Calculated properties

r²SCAN run on RbO4 (I422) finished: crystallographic density D_x = 2.33 g cm⁻³, energy relative to competing phases = 177 meV/atom, atomization energy per atom = 2.82 eV/atom, electronic DOS g(E_F) = 0.91 per eV per atom
r²SCAN+rVV10 run on RbMn2Zn2As3 (Pmna, no. 53) finished: crystallographic density D_x = 5.18 g cm⁻³, energy relative to competing phases = -16 meV/atom, atomization energy per atom = 3.02 eV/atom
r²SCAN+U run on Fe2OF4 (Cc, no. 9) finished: crystallographic density D_x = 4.27 g cm⁻³, energy relative to competing phases = 30 meV/atom
r²SCAN+rVV10 run on LiNbN2 (P21/m, no. 11) finished: crystallographic density D_x = 5.11 g cm⁻³, atomization energy per atom = 5.65 eV/atom
PBE run on KNaNiH6 (F-43m, no. 216) finished: crystallographic density D_x = 1.88 g cm⁻³, energy relative to competing phases = 21 meV/atom, atomization energy per atom = 2.43 eV/atom
r²SCAN+D4 run on trichloroisocyanuric acid (Cmcm, no. 63) finished: crystallographic density D_x = 2.00 g cm⁻³, energy relative to competing phases = 313 meV/atom
r²SCAN run on KMg2As2 (I4/mmm, no. 139) finished: crystallographic density D_x = 3.16 g cm⁻³, energy relative to competing phases = 102 meV/atom, atomization energy per atom = 2.68 eV/atom, electronic DOS g(E_F) = 0.46 per eV per atom
PBE run on Zr2Ir2Sn (P4/mbm, no. 127) finished: crystallographic density D_x = 11.81 g cm⁻³, energy relative to competing phases = 45 meV/atom, atomization energy per atom = 6.80 eV/atom, electronic DOS g(E_F) = 0.23 per eV per atom
r²SCAN+rVV10 run on RhTi3Te5 (R3m, no. 160) finished: crystallographic density D_x = 6.85 g cm⁻³, energy relative to competing phases = 126 meV/atom, atomization energy per atom = 4.37 eV/atom, electronic DOS g(E_F) = 0.51 per eV per atom
PBE run on La2Ni5C3 (P4/mbm, no. 127) finished: crystallographic density D_x = 7.19 g cm⁻³, energy relative to competing phases = -48 meV/atom, atomization energy per atom = 5.88 eV/atom, electronic DOS g(E_F) = 0.29 per eV per atom
r²SCAN+U run on Ni2Fe3F10 (C2/m, no. 12) finished: crystallographic density D_x = 4.48 g cm⁻³, energy relative to competing phases = 18 meV/atom
PBE run on Li3Mg3Ge2Si (P-62m, no. 189) finished: crystallographic density D_x = 2.81 g cm⁻³, energy relative to competing phases = 32 meV/atom, atomization energy per atom = 2.63 eV/atom, electronic DOS g(E_F) = 0.29 per eV per atom